Calculated properties

At the DFT-r2SCAN level, an O atom (bonded to 2 Ga and 1 Zn; 2.90 Å from the defect) at an O vacancy holding one H (charge -1; as H on metal; the missing O was bonded to 2 In and 1 Zn; nearest metals Zn at 1.4 Å, Ga at 1.5 Å, In at 2.4 Å, Zn at 2.9 Å and Zn at 3.5 Å) in non-crystalline InGaZnO₄ formed by cooling at 3 kelvin per picosecond (remark: such values missed their lab check; a learned potential made the glass; metals trap two of the electrons, and in HSE06 such forms are almost never as stable as charge +1) shows a quadrupole coupling C_Q of ¹⁷O of 3.99 MHz and a field-gradient asymmetry η of 0.58.